DFT results

The point defect S_i in Ta2N in P-31m, No. 162 (another low site, S next to 6 Ta and 1 N, host N displaced off the lattice sites, 2.07 Å from the nearest ideal Ta site) was studied in DFT (r2SCAN), where its S Bader charge equals -1.54 e and its V_Bader(S) equals 14.6 Å^3.
Within r2SCAN on r2SCAN+rVV10 geometries, an S atom (in C2H5S; bonded to C, and to 3 Ni of the surface) of reacted EtSH (split into C2H5S (on Ni) and H (on Ni)) on clean Ni(111) (coverage 1.20 per nm²) (remark: other products may be lower) is found to have a ground-state q_Bader(S) of -0.37 e, a Bader atomic charge q(S) in the core-hole final state, hole charge counted of -0.37 e and a change in adsorbate Bader electron population from the ground state to the core-hole state (overestimates electron transfer) of 0.86.
An S atom (in C2H6OSSb; bonded to H and Sb) of the adsorbed product of the step O-Sb(OEt)2* + H2S → O-Sb(OEt)(SH)* + EtOH (earlier: Sb(OEt)3 binds at O-H and loses OEt as EtOH) on (101) surface of α-cristobalite SiO2 with a single-silanol density of 4.9 nm⁻² (coverage 0.61 per nm²) was studied in r2SCAN on r2SCAN+rVV10 geometries (remark: the product may have lower forms; less sure, as electrons probably drifted into a level that the hole pulls down), where its Bader atomic charge q(S) in the core-hole final state, hole charge counted equals -0.22 e and its change in adsorbate Bader electron population from the ground state to the core-hole state (overestimates electron transfer) equals 0.13.
Within DFT (r2SCAN), the point defect S_i in Ti in P6_3/mmc, No. 194 (most stable site, S next to 6 Ti) is found to have a S Bader charge of -1.84 e and a V_Bader(S) of 18.7 Å^3.
Within DFT (r2SCAN), S_i migration in Ta in P4_2/mnm, No. 136 (at the highest saddle for diffusion in three dimensions, S next to 7 Ta, host Ta displaced off the lattice sites) is found to have a S Bader charge of -1.56 e and a V_Bader(S) of 16.0 Å^3.
An S atom (in F3S, which has no bond to the surface; bonded to 3 F) of reacted SF6 (split into F3S (with no bond to the surface), 2 × F (on In) and F (on P)) on bare, unpassivated (110) InP (coverage 0.68 per nm²) was studied in r2SCAN on r2SCAN+rVV10 geometries (remark: other products may be lower), where its ground-state q_Bader(S) equals 2.64 e.
A nearest-neighbor H_i–Nb_W pair in 2H-WS2 (2H polytype, at the measured lattice, charge 0) was studied in DFT (r2SCAN), where its S Bader charge (mean of 4 atoms, 2.3 Å from defect centre) equals -0.70 e, its W Bader charge (mean of 2 atoms, 2.4 Å from defect centre) equals 1.44 e, its 2-atom average QTAIM charge for the lower-valued of 2 kinds of S site 3.2 Å from the defect centre equals -0.72 e, its mean Bader charge on the 2 S atoms in the higher-valued of 2 groups at 3.2 Å from the defect centre equals -0.65 e, its W Bader charge (mean of 2 atoms, 3.3 Å from defect centre) equals 1.35 e and its W Bader charge (mean of 2 atoms, 4.0 Å from defect centre) equals 1.33 e.
an additional S atom in a-W2N (in one cell, at the highest saddle of the easiest endless path, with nearby atoms W 2.29, W 2.35, W 2.38, W 2.40, W 2.40, N 2.48, N 2.59 Å away) was studied in DFT (r2SCAN) (remark: a learned potential made the glass), where its net Bader charge of the sulfur atom equals -0.97 e, its S partial volume (approx.) equals 13.3 Å^3 and its maximum atomic displacement in the host (occurring for N) equals 1.17 Å.
An S atom (bonded to H and C, and to Si of the surface) of intact adsorbed EtSH on 4H-SiC (11-20), clean (coverage 0.93 per nm²) was studied in r2SCAN on r2SCAN+rVV10 geometries (remark: at best metastable, as a reacted form is lower), where its ground-state q_Bader(S) equals -0.08 e, its Bader atomic charge q(S) in the core-hole final state, hole charge counted equals -0.17 e and its change in adsorbate Bader electron population from the ground state to the core-hole state (overestimates electron transfer) equals 0.34.
Within r2SCAN (VASP), S solute atom at an Al lattice site, coherent TB on (111), in Al in Fm-3m, No. 225 is found to have a sulfur Bader net charge at the nearest site to the fault plane of -1.8 e, a minimum S–Al separation for the site nearest the fault plane of 2.330 Å, an off-center displacement of S at the site closest to the fault plane of 0.87 Å, a QTAIM charge of S at a site remote from the fault of -1.8 e, a shortest S–Al bond length far from the fault of 2.323 Å and an off-site shift Δr(S) at a site remote from the fault of 0.72 Å.